Computed values

When PO(OMe)3 adsorbed on α-cristobalite SiO2(101) with 4.9 single silanols per nm² (adsorbed without dissociation, 0.61/nm²) is calculated with RPBE-D3//r2SCAN+rVV10 (remark: the same calculation in r2SCAN+rVV10 missed its lab check), the adsorption energy (negative if bound) is -0.89 eV.